First-principles data

crystal  space group  system  lab value  theory  calculated band gap E_g [eV]
Ca₃Cd₂As₄  C2/m  in the Ca₃Cd₂P₄ lattice  -  DFT-LDA  0.00
Ti₂RuPtGa₂  P6̄m2  -  -  DFT (r2SCAN)  0.00
Ga₂B₂NAs₃  Cm  -  -  hybrid DFT (HSE06)  0.00
CaZrCo2  P4/mmm  on the lattice of CaZrIr2  -  HSE12  0.00
BaPdO3  C2/m  -  -  hybrid DFT (HSE06)  3.21
AgCd₂InSe₂S₂  Fmm2  in the NaCd₂InSe₂S₂ lattice  -  hybrid DFT (HSE06)  1.35
BaCaW₂O₈  I4̄  -  -  DFT (r2SCAN)  4.77
ordered Ga₀.₅Al₀.₅N  P4̄m2  pressure: 7.5 GPa  -  hybrid DFT (HSE06)  4.35
ZrCoSi2  R-3m  -  -  hybrid DFT (HSE06)  0.00
chalcopyrite AgInS2  I-42d  -  band gap = 1.9 eV (chalcopyrite, 298 K, low-temperature form)  B3PW91  1.75
V4WRu  P4/mmm  -  -  HSE12s  0.00
VNi5  C2/m  +1% uniaxial strain along [001]  -  hybrid DFT (HSE06)  0.00
WNb₃Si₃Ge  Pm  -  -  DFT (PBEsol)  0.00
V4C2AsP3  Pm  -  -  rVV10  0.00
weberite-type La₃TaO₇  -  +1% [100] uniaxial strain, lateral dimensions fixed  unstrained La3TaO7 (orthorhombic weberite, Cmcm): band gap = 4.6 eV  evGW0@r2SCAN  5.76
RuCuAl  I4mm  -  -  DFT-LDA  0.00
Zr₂GeSiO₈  I4̄  -  -  N12  4.27
TaNbGa2  Pm  -  -  hybrid DFT (HSE06)  0.00
MgLa₄Cu  P4/mmm  -  -  hybrid DFT (HSE06)  0.00
Fe₇Pd  Im3̄m  -  -  DFT (r2SCAN)  0.00
ordered W₀.₅Mo₀.₅Pt₂  P4/mmm  -  -  hybrid DFT (HSE06)  0.00
ZnSnN₂ (zinc tin nitride)  R3m  -  -  vdW-DF-cx  0.00
VRh  P2/m  +2% biaxial strain in the (001) plane  -  vdW-DF3-opt2  0.00
ZrCu₂Sn  Fm3̄m  -  -  DFT (r2SCAN)  0.00